According to (RPA+rSE)@PBEsol//r2SCAN+rVV10, the reaction O(surface) + 2 HBr(g) → 2 Br(surface) + H2O(g) on initially bare (110) surface of rutile TiO$_2$ after exchanging 0.9 oxygen atoms per square nanometer for 2 bromine atoms apiece (1.15 nm² surface cell) (remark: not checked against measurements; a rebuilt layer, which a real surface needn't reach; rSE may overbind here; sensitive to the slab's thickness) has a cumulative average reaction energy up to this coverage, starting from zero of -1.46 eV.

At the r2SCAN+rVV10 level, a Hf atom (bonded to 4 Cl, and to 2 N of the surface) of intact adsorbed HfCl4 on amorphous Si3N4 with 4.3 NH2 and 4.3 NH per nm² (coverage 0.86 per nm²) (remark: one small patch, and a learned potential made the glass; the surface is metastable, as it has a lower form) shows a minimum bond distance r$_{min}$(Hf–Cl) of 2.34 Å, a maximum bond distance r$_{max}$(Hf–Cl) of 2.45 Å, a minimum Hf–N bond distance to the substrate of 2.32 Å, a max. Hf-N bond length (adsorbate-substrate) of 2.36 Å and a height relative to the topmost heavy atom of the surface before adsorption of 0.8 Å.

At the r2SCAN-D4//ωB97X-D3(BJ) level, the gas-phase dissociative ionization e⁻ + Zr(MeCp)(OMe) → Zr(MeCp)⁺ + OCH3 + 2 e⁻ (remark: not checked against measurements) shows a 0 K thermochemical threshold energy of 10.34 eV.

According to harmonic transition-state theory on r2SCAN+rVV10//rev-vdW-DF2, the reaction CH3* → CH2* + H* on Mo(110) (remark: the same calculation in rev-vdW-DF2 missed its lab check on barriers) has a log10 of the rate constant of the forward reaction in s⁻¹ at 200 °C of 7.2, a log10 of the rate constant of the forward reaction in s⁻¹ at 300 °C of 8.3, a log10 of the rate constant of the forward reaction in s⁻¹ at 400 °C of 9.0 and a log10 of the backward rate constant in site⁻¹ s⁻¹ at 300 °C and unit coverages of 3.7.

At the r2SCAN+rVV10 level, HfO$_2$, tetragonal, S.G. P42/nmc, 6.25% of cation sites occupied by Ce (film constrained in plane to the (001) net of the polar phase, biaxially strained by -1%, own lowest-energy orientation, alloy modeled by one Hf$_{30}$Ce$_2$O$_{64}$ SQS) shows a volume per cation of 33.07 Å³ and a mean in-plane stress (tensile positive) of -3.6 GPa.

At the DFT-r2SCAN level, interstitial O at the coincidence interface of C54 TiSi2(001) with Ta-terminated WC-type TaN(0001) (one solute atom in 1.38 nm², cells matched 7:19 at the surfaces, in-plane twist 4.2°, TaN strains -1.2% and -1.8%, abc setting ordered shortest to longest) (remark: this method missed its lab check; an idealized interface, with no sites tried inside the TaN; the host has moments that may be an artifact; the conductor would break within itself first) shows a solute-induced change in the work of separation per solute atom in the Rice-Wang model, solute on the TaN side after fracture (negative = embrittling) of -2.12 eV and a change in Griffith work of interfacial separation due to the solute, per unit area, solute on the TaN free surface after cleavage of -0.25 J/m^2.

At the RPBE//r2SCAN+rVV10 level, an inhibitor layer of 1-hexyne (bound by BuCCH → C6H9* + ½ H2) on clean (111) surface of copper (1.48 nm² supercell) (remark: r2SCAN+rVV10 missed its lab check on layers' densities and losses) shows a reaction energy per added molecule from 4 to 4.7 per nm² of 0.34 eV, a reaction energy per added molecule from 4.7 to 5.4 per nm² of 0.52 eV, a reaction energy per added molecule from 5.4 to 6.1 per nm² of -0.26 eV and a reaction energy per added molecule from 6.1 to 6.7 per nm² of 4.81 eV.

According to RPBE//rev-vdW-DF2, the elementary step CH$_3$CH$_2$CHC* + * → CH$_3$CHCHC* + H* on Ru(10$\bar{1}$5) has a forward barrier E$_a$,fwd, referenced to the adsorbed reactant of 0.28 eV.

According to HSE06 on r2SCAN geometries, an In atom (bonded to 5 O; 3.78 Å from the defect) at an O vacancy holding one H (charge +1; as H on metal; the missing O was bonded to 1 In, 1 Ga and 1 Zn; nearest metals Ga at 1.8 Å, Zn at 2.1 Å, In at 2.4 Å, Zn at 3.0 Å and Ga at 3.5 Å) in a-InGaZnO$_4$ (remark: such values missed their lab check, which had only other elements; a learned potential made the glass; includes a lasting rearrangement of the glass; the sign means little, as η is near 1) has a quadrupole coupling constant C_Q of ¹¹⁵In of 194 MHz.

At the DFT-r2SCAN level, a barium-on-silicon substitution in zinc-blende SiC shows a QTAIM charge of the Ba atom with the defect in the +2 charge state of 1.31 e, a QTAIM charge of the Ba atom with the defect in the +1 charge state of 1.25 e, a QTAIM charge of the Ba atom with the defect in the 0 charge state of 1.21 e and a QTAIM charge of the Ba atom with the defect in the -1 charge state of 1.17 e.

According to detailed balance with unit sticking on r2SCAN+rVV10//rev-vdW-DF2, CH$_3$CCH* on Si-terminated TaSi$_2$(10$\bar{1}$2) (remark: the same calculation in rev-vdW-DF2 missed its lab check on binding energies) has a log10(k$_{des}$/s⁻¹) at 200 °C of -10.3, a log10(k$_{des}$/s⁻¹) at 300 °C of -5.4 and a log10(k$_{des}$/s⁻¹) at 400 °C of -2.0.

According to DFT-r2SCAN, a vacant zinc site in B4 ZnO (overall spin moment 1 μB when the defect charge is -1, 0 μB when it is -2) (remark: such values missed their lab check) has a FWHM at 0 K of the luminescence from electron capture by a centre of charge -1 of 0.30 eV.

At the ωB97M-V//PBE0-D3(BJ) level, the gas-phase reaction BBr3 → BBr2 + Br (remark: not checked against measurements) shows a BDE at 298 K of 410.6 kJ mol⁻¹, a Δ$_r$G (298 K, 1 bar) of 368 kJ mol⁻¹, a Δ$_r$G (500 K, 1 bar) of 338 kJ mol⁻¹ and a Δ$_r$G (700 K, 1 bar) of 309 kJ mol⁻¹.

At the DFT-r2SCAN level, a Ga atom (bonded to 4 O; 3.82 Å from the defect) at an O vacancy holding two H (charge +2; as one H on metal and a hydroxyl; the missing O was bonded to 1 In, 1 Ga and 2 Zn; nearest metals Ga at 1.7 Å, Zn at 2.1 Å, Zn at 2.3 Å, In at 2.8 Å and Ga at 3.5 Å) in amorphous mixed oxide of indium, gallium and zinc in the atomic proportions 1:3:2 (remark: not checked against measurements; a learned potential made the glass; without the cell's charged background, about 0.2 eV higher per unit of positive charge; with the core hole its sign may differ) shows an initial-state gallium 1s core-electron binding energy minus its mean value in the film without defects of 0.00 eV and a Ga 1s binding energy shift in the initial-state approximation, relative to the same atom without the defect of 0.00 eV.

At the LAK on r2SCAN geometries level, an O atom (of a hydroxyl; neighbours In at 2.32 Å (which has 6 O), In at 2.34 Å (6 O), In at 2.36 Å (6 O); H at 0.972 Å; 0.97 Å from the defect) at interstitial H (charge +1; as a hydroxyl; nearest metals In at 2.6 Å, In at 2.6 Å, In at 2.7 Å, In at 3.1 Å and In at 3.3 Å) in amorphous In-Ga-Zn oxide (In:Ga:Zn = 3:1:2) (remark: such values missed their lab check; a learned potential made the glass) shows an electric quadrupole coupling constant C_Q of the O-17 nucleus of -6.05 MHz and an EFG asymmetry parameter η of 0.37.

According to HSE06 on r2SCAN geometries, a Zn atom (bonded to 4 O at 1.93 to 2.11 Å) in amorphous mixed oxide of indium, gallium and zinc in the atomic proportions 4:2:3 (quenched, defect-free, sample ID 4) (remark: such values missed their lab check; a learned potential made the glass) has a ⁶⁷Zn NQCC (C_Q) of 15.1 MHz.

At the HISS level, a vacant germanium site in zinc-blende Si$_{0.5}$Ge$_{0.5}$ (chemically ordered alloy, total spin moment of 0 μ_B in the 0 charge state and 1 μ_B in the -1 charge state) (remark: the same atoms are lower as another defect; the spin is unsure) shows a ΔQ (0/-1) of 3.80 amu^½ Å and a maximum ionic displacement between the 0 and -1 charge states of 0.24 Å.

At the RPBE level, the Σ57 (445)[1-10] symmetric tilt grain boundary in CsCl-type IrAl (remark: not checked against measurements) shows a work of separation, W$_{sep}$ of 2.76 J/m^2.

According to DFT-r2SCAN, SiGe (space group F-43m) doped with 3.7×10²⁰ cm⁻³ Bi occupying 1.56% of the Si sublattice (long-range-ordered alloy, regularly spaced neutral dopants, constrained to the pristine r2SCAN cell, no SO coupling) (remark: the same calculation in HSE06 missed its lab check) has a Fermi level relative to the valence band maximum of 0.879 eV, a m*$_{opt}$ (electrons) of 0.349 m0 and a bare plasma frequency ω$_p$ of 1.20 eV.

At the r2SCAN-D4//ωB97X-D3(BJ) level, the gas-phase dissociative ionization e⁻ + BH(CO) → BH⁺ + CO + 2 e⁻ (remark: not checked against measurements) shows a 0 K thermochemical threshold energy of 12.20 eV.

At the r2SCAN-D4//ωB97X-D3(BJ) (ωB97X-V for some structures) level, the gas-phase reaction MoOCl4 + SiH(OSiH3)3 → MoH(OSi(OSiH3)3)Cl4 (second reactant: a molecular model of a hydride; surface modeled: silica) (remark: not checked against measurements; a species has a lower, rearranged form) shows an enthalpy of reaction at 298 K of -33.0 kJ mol⁻¹.

According to ωB97M-V//ωB97X-D3(BJ), gaseous MoO(OH) (name: hydroxooxomolybdenum) has a Mo 5s weight in the hole orbital created by vertical ionization of 48 %, a Mo 4d weight in the hole orbital created by vertical ionization of 29 %, an O 2p weight in the hole orbital created by vertical ionization of 15 %, a fraction of the vertically ionized orbital outside the occupied free-atom shells of 8 % and an RMS radius of the orbital vacated by vertical ionization of 1.6 Å.

At the RPBE on rescaled r2SCAN geometries level, a free-standing 0.22 nm thick (100) film of CoSi (P2$_1$3, no. 198) (4 atomic layers, both surfaces Co/Si-terminated and cut 0.87 Å above the next Co/Si plane, T = 300 K, transport along the lower-conductivity in-plane <100> direction) (remark: not checked against measurements; the relaxation wasn't fully converged; functionals differ widely on its moments) shows a width-normalized ballistic conductance of 2.65 G₀/nm, an area-specific ballistic conductance G$_{bal}$/A of 0.921 ×10¹⁵ S/m², a ballistic conductance per unit area relative to bulk of 12.2, a relative conductivity σ/σ$_{bulk}$ (constant-τ approximation, same τ for both) of 39.3 and a majority-spin fraction of the ballistic conductance of 56 %.

At the r2SCAN with half a core hole level, an O atom (neighbours Ga at 1.85 Å (which has 4 O), In at 2.16 Å (6 O), In at 2.16 Å (5 O); 2.09 Å from the defect) at an O vacancy (charge +2; the missing O was bonded to 2 In and 1 Ga; nearest metals In at 2.1 Å, In at 2.2 Å, Ga at 2.2 Å, In at 3.2 Å and In at 3.9 Å) in amorphous mixed oxide of indium, gallium and zinc in the atomic proportions 4:1:1 (smeared by 1 eV, energy axis anchored to the peak position measured for ZnO) (remark: such values missed their lab check; a learned potential made the glass) shows an onset energy of the oxygen K-edge NEXAFS spectrum at the 0.25 Mb level of 531.81 eV, an intensity-weighted mean energy of the O K-edge absorption (528–548 eV) of 538.32 eV, an energy position of peak 1 of 4 in the O K-edge X-ray absorption near-edge structure of 533.8 eV, an O K-edge photoabsorption peak location (no. 2 of 4) of 536.1 eV, an energy of the 3rd of 4 absorption maxima at the oxygen K edge of 537.9 eV and a X-ray absorption peak energy E$_p$ (O K edge, 4th of 4 peaks) of 540.1 eV.